Simulation summary

## WCo2 (space group P63/mmc)
r2SCAN results
nearest neighbours (Co–Co): 2.29 Å
nearest neighbours (W–Co): 2.73 Å

## ordered Cs₂Sn₀.₅Ge₀.₅S₃ (space group Cm)
r²SCAN+rVV10 results
mean Bader basin volume (Cs): 39.4 Å³
mean Bader basin volume (Sn): 18.9 Å³
mean Bader basin volume (Ge): 13.4 Å³
mean Bader basin volume (S): 37.1 Å³

## PdNiLa₂ (space group Amm2)
r2SCAN results
formation energy: -0.5 eV/atom

## HfIn₂O₅ (space group Pnma)
r2SCAN results
electrons per atom (filled shells, O 2p): 4.9
band centre from the valence band top (filled shells, O 2p): -1.89 eV